DFT results

InGaZnO4 (R3m) with Zr on 6.25% of the In sites (7.7×10²⁰ cm⁻³), crystal with Ga and Zn in separate layers, periodic array of neutral dopants, at the undoped r2SCAN lattice, no spin-orbit coupling by DFT-r2SCAN (remark: not checked against measurements) → mean energy of the second-lowest Zr d level in the conduction band (above the valence band edge) 4.95 eV, bottom of the second-lowest Zr d level in the conduction band (above the valence band edge) 4.66 eV, top of the second-lowest Zr d level in the conduction band (above the valence band edge) 5.22 eV, filling of the second-lowest Zr d level in the conduction band 0.0 %, share on Zr of the second-lowest Zr d level in the conduction band 50 %
InGaZnO₄ (space group R3m) doped with 3.1×10²¹ cm⁻³ Zr on 25% of the Zn sites, Ga and Zn on separate crystal planes, periodically arranged neutral dopants, cell fixed to the undoped r2SCAN one, spin-orbit interaction omitted by LAK on r2SCAN geometries (remark: not checked against measurements; the valence band edge is ill-defined) → mean energy of the second-lowest Zr d level in the conduction band (above the valence band edge) 4.94 eV, bottom of the second-lowest Zr d level in the conduction band (above the valence band edge) 4.74 eV, top of the second-lowest Zr d level in the conduction band (above the valence band edge) 5.23 eV, filling of the second-lowest Zr d level in the conduction band 0.0 %, share on Zr of the second-lowest Zr d level in the conduction band 68 %
Zr-doped β-Ga₂O₃ (C2/m, 8.33% of Ga sites substituted, 3.2×10²¹ cm⁻³), neutral dopants periodically arranged on sites with 6-fold oxygen coordination, undoped lattice constants from r2SCAN, SOC omitted by LAK on r2SCAN geometries (remark: not checked against measurements) → mean energy of the second-lowest Zr d level in the conduction band (above the valence band edge) 5.66 eV, bottom of the second-lowest Zr d level in the conduction band (above the valence band edge) 5.29 eV, top of the second-lowest Zr d level in the conduction band (above the valence band edge) 5.99 eV, filling of the second-lowest Zr d level in the conduction band 0.0 %, share on Zr of the second-lowest Zr d level in the conduction band 70 %